Computed values

| compound | space group | system | theory | remark | isotropic hyperfine coupling constant a_iso for ruthenium-101 [MHz] | dipolar hyperfine coupling T of ruthenium-101 (A∥ = a_iso + 2T) [MHz] |
|---|---|---|---|---|---|---|
| monoclinic hafnium dioxide | - | interstitial Ru, charge -1, spin 1/2, about C1 symmetry, nucleus: Ru with 4 O at 2.04 to 2.28 Å and 5 Hf at 2.59 to 2.76 Å, part of the defect and with the most spin | PBEsol on HSE06 geometries | transition-metal guests' couplings missed their lab check; this charge is never the stable one; the orbital term is left out, and may be large | -163 | -24.9 |
| bixbyite indium sesquioxide | Ia-3, cubic | substitutional Ru impurity at the In site, charge +2, spin 3/2, on the In site with 6 O at a mean 2.18 Å, about S6 symmetry, nucleus: Ru with 6 O at 1.96 to 1.97 Å, part of the defect and with the most spin | PBEsol on HSE06 geometries | transition-metal guests' couplings missed their lab check; the orbital term is left out, and may be large | 39.6 | -1.32 |
| silicon | - | interstitial Ru, charge -1, spin 1/2, about D2d symmetry, nucleus: Ru with 10 Si at 2.44 to 2.73 Å, part of the defect and with the most spin | PBEsol on HSE06 geometries | transition-metal guests' couplings missed their lab check; the orbital term is left out, and may be large | 22.7 | 10.1 |